r2SCAN meta-GGA gives Pb2Mg6Ge (Immm, #71) a m_e* of 0.30 m0. r2SCAN meta-GGA predicts that Ti13Sn3 (Amm2) has an orbital-resolved DOS at E_F for Ti 3d (eV⁻¹ per Ti atom) of 0.73, an orbital-resolved DOS at E_F for Sn 5s (eV⁻¹ per Sn atom) of 0.007 and an orbital-resolved DOS at E_F for Sn 5p (eV⁻¹ per Sn atom) of 0.13. r2SCAN meta-GGA predicts that InAuPdHf (F-43m, #216) has a second-order elastic constant C11 of 160 GPa, a second-order elastic constant C12 of 150 GPa and a second-order elastic constant C44 of 68.8 GPa. r²SCAN+rVV10 gives CdAu2I4 (I-4) a computed bandgap energy of 1.28 eV. r2SCAN meta-GGA predicts that CoPu3 (Cmcm, #63) has an ε′(633 nm) of -5.0 and an imaginary part of the dielectric function at 633 nm of 27. r2SCAN meta-GGA predicts that ZnTi6Sb2 (P-62m, #189) has an interband ε_2 at 3 eV of 14 and an interband ε_2 at 5 eV of 8.1. r²SCAN+U predicts that PuTl2O4 (C2/m, #12) has a total magnetic moment per atom of 0.00 μ_B/atom. r2SCAN meta-GGA predicts that the Mössbauer hyperfine parameters of 193Ir in Ir2Ni2Co3 (C2/m, #12) has an Ir IS vs. Ir metal of 0.69 mm/s. r2SCAN meta-GGA predicts that Te2SO4F6 (P212121, #19) has a bulk elastic modulus of 14 GPa. r2SCAN meta-GGA gives AuPd6Nb (P4/mmm, #123) a bandwidth of hyperbolic dispersion of 0.00 eV and a mean imaginary dielectric constant ε₂ due to interband transitions at wavelengths of 800 to 2500 nm of 30. r²SCAN + spin-orbit coupling predicts that La2PoO2 (I4/mmm) has a spin-orbit-induced spin splitting in the valence band of 0.00 meV, a k-linear spin-splitting coefficient of the valence band of 0.00 eV Å, a SOC-induced conduction-band spin splitting of 0.00 meV and a linear spin-splitting coefficient of the conduction band of 0.00 eV Å. r2SCAN meta-GGA predicts that CuNiTi (I4mm, #107) has an unscreened Drude plasma energy of 3.90 eV, a lowest of the three principal unscreened plasma energies of 3.21 eV, a lowest bulk plasmon energy of 13.99 eV, an interband transition threshold of 0.44 eV, a percentage of solar radiation absorbed by an opaque slab of 48 % and a fraction of daylight transmitted by a 10-nm-thick film of 18 %. r²SCAN+rVV10 predicts that FeSn2C6N6 (P-3, #147) has an E_form of 0.21 eV per atom. r²SCAN+U predicts that CuFeP2O8 (P21/m, #11) has a mean Cu Bader volume of 10.2 Å³, a mean Fe Bader volume of 8.0 Å³, a mean P Bader volume of 2.8 Å³ and a mean O Bader volume of 14.9 Å³. r2SCAN meta-GGA gives Al2Zn6Ba (P4/mmm, #123) an E_form of -0.12 eV per atom. r²SCAN+rVV10 gives NaBC6H3F5 (P21, #4) a modulus of rigidity (G) of 5.8 GPa, an elastic modulus of 15.7 GPa, a Poisson's ratio (μ) of 0.35, a density of 1.96 g/cc, a bulk modulus under hydrostatic loading of 15.9 GPa and an A_U of 1.4. r2SCAN meta-GGA gives LiSrMgSn2 (I-4m2) a R at λ = 450 nm of 41 %, a R at λ = 550 nm of 52 %, a R at λ = 633 nm of 48 % and a R at λ = 650 nm of 47 %. r²SCAN+U+rVV10 gives MnTlLiBr6 (P312, #149) an energy above the ground-state hull of 51 meV atom⁻¹, a density of 5.16 g/cc and a ΔE_f with SOC of -1.000 eV per atom. r2SCAN meta-GGA predicts that Co2NdB2 (I4/mmm, #139) has a ħω_p of 4.08 eV, a Fermi-surface rms average of v_F of 4.69 ×10⁵ m/s, a figure of merit ρ_0λ of 14.4 ×10⁻¹⁶ Ω m², a minimum plasma energy ħω_p of 3.80 eV, a maximum plasma frequency of 4.58 eV and a resistivity–mean free path product along the best axis of 11.2 ×10⁻¹⁶ Ω m². r2SCAN meta-GGA gives Ga2Cu2CaBa (P-3m1, #164) an EFG V_zz (Ga) of 9.45 ×10²¹ V/m², an EFG asymmetry parameter η at the Ga site of 0.00, a magnitude of the Ga quadrupole coupling constant of 39.1 MHz and a highest Ga NQR frequency of 19.5 MHz. r²SCAN+U+rVV10 gives MnMgBr4 (P2/m, #10) an energy above the ground-state hull of 0.0 meV atom⁻¹ and a density of 4.14 g/cc. r2SCAN meta-GGA gives Rh2GaSe4 (Fd-3m, #227) an orbital-resolved DOS at E_F for Ga 4s (eV⁻¹ per Ga atom) of 0.11, an orbital-resolved DOS at E_F for Ga 4p (eV⁻¹ per Ga atom) of 0.087, an orbital-resolved DOS at E_F for Rh 4d (eV⁻¹ per Rh atom) of 0.30 and an orbital-resolved DOS at E_F for Se 4p (eV⁻¹ per Se atom) of 0.086. r2SCAN meta-GGA predicts that Ba6Y2Ga4O15 (P2/c) has a conduction-band effective mass 5° off the bc-plane normal of 0.41 m0, an electron effective mass along the b axis of 0.53 m0 and an effective electron mass at 5° to the c direction of 0.61 m0. r2SCAN meta-GGA predicts that TlPHS3 (C2/m, #12) has an electron density-of-states effective mass of 0.58 m0, a N_c at 300 K of 1.1e+19 cm⁻³, an energy of the next conduction band above the lowest one of 0.24 eV, an effective mass of holes of 1.1 m0, a m*_DOS,h of 2.4 m0 and a N_v at 300 K of 9.4e+19 cm⁻³.